First-principles data

We ran r2SCAN on GaHf₄C₂S (space group P6̄m2, No. 187) and found that its colour CIELAB (L*) is 73, its colour CIELAB (a*) is 4, its colour CIELAB (b*) is 4 and its colour CIELAB (C*) is 6.
When Li2Pt (space group P6/mmm) is calculated with r2SCAN, the colour CIELAB (L*) is 80, the colour CIELAB (a*) is -2, the colour CIELAB (b*) is -1 and the colour CIELAB (C*) is 2.
We ran r2SCAN on Ag₂Pd₅Hf (space group I4/mmm, No. 139) and found that its colour CIELAB (L*) is 81, its colour CIELAB (a*) is -1, its colour CIELAB (b*) is -3 and its colour CIELAB (C*) is 3.
When Ta3CoB7 (space group Cmcm) is calculated with r2SCAN, the colour CIELAB (L*) is 82, the colour CIELAB (a*) is -2, the colour CIELAB (b*) is 4 and the colour CIELAB (C*) is 5.
We ran r2SCAN on Al₉Mn₂La (space group P6/mmm, No. 191) and found that its colour CIELAB (L*) is 80, its colour CIELAB (a*) is 5, its colour CIELAB (b*) is 2 and its colour CIELAB (C*) is 5.
We ran r2SCAN on MnAlP (space group Pnma) and found that its colour CIELAB (L*) is 78, its colour CIELAB (a*) is 0.00, its colour CIELAB (b*) is 2 and its colour CIELAB (C*) is 2.
We ran r2SCAN on ZnPt₂Sr₂ (space group Immm, No. 71) and found that its colour CIELAB (L*) is 70, its colour CIELAB (a*) is -3, its colour CIELAB (b*) is 0.00 and its colour CIELAB (C*) is 3.
When Ga₃Ni₂Mg₄ (space group C2/m, No. 12) is calculated with r2SCAN, the colour CIELAB (L*) is 79, the colour CIELAB (a*) is 4, the colour CIELAB (b*) is 1 and the colour CIELAB (C*) is 4.